First-principles data

[r2SCAN+rVV10] a free-standing (001) film of 6 cation layers cut from antipolar orthorhombic (Pbca) HfO2, indexed on a 10.0 × 5.2 × 5.0 Å cell, bare, doped with 1 La for Hf and 1 interstitial H per 52 Å² cell, dopants in the outermost cation layer (remark: not checked against measurements; the k-mesh can miss a band edge): ionisation energy (face near the dopants) = 5.69 eV, ionisation energy (far face) = 7.08 eV, electron affinity (face near the dopants) = 1.67 eV, electron affinity (far face) = 3.06 eV, calculated band gap (counting any surface states) = 4.0 eV
[one-shot HSE06 on r2SCAN+rVV10 orbitals and geometries] unsupported 8-cation-layer (011) slab cleaved from ferroelectric o-Hf₀.₅Zr₀.₅O₂ (Pca21), 3 H₂O adsorbed per side and 1 H⁺ moved to the negative side from the positive side for every 37 Å², alternately stacked Hf and Zr planes, polar direction parallel to c (remark: not checked against measurements; some molecules are loosely bound and turn easily; sensitive to the arrangement of H; the k-mesh can miss a band edge): ionisation energy (polarization's negative face) = 7.44 eV, electron affinity (polarization's positive face) = 0.91 eV, electron affinity (polarization's negative face) = 1.56 eV